Simulation summary

With PBEsol, we obtain for Cu2ZrSe3 (C2/m) a θD from elastic constants of 238.8 K.